- gas-phase dissociative ionization e⁻ + SnMe3Ph → SnMe2Ph⁺ + CH3 + 2 e⁻: r2SCAN-D4//ωB97X-D3(BJ) (remark: not checked against measurements) thermochemical threshold energy at 0 K 8.82 eV
- CoCl₂⁻ formation by DEA to CoCl₂(py) with loss of pyridine in the gas phase, py: pyridine: B2GP-PLYP-D3(BJ)//ωB97X-D3(BJ) (remark: not checked against measurements; spin-contaminated) thermochemical threshold energy at 0 K -1.32 eV
- the gas-phase dissociative electron attachment e⁻ + TiS → Ti + S⁻: ωB97M-V//ωB97X-D3(BJ) (remark: not checked against measurements; a ground state's spin is unsure) thermochemical threshold energy at 0 K 2.25 eV
- gas-phase negative ion formation via e⁻ + IrF₄ → IrF₃ + F⁻: r2SCAN-D4//ωB97X-D3(BJ) (remark: not checked against measurements) thermochemical threshold energy at 0 K 1.00 eV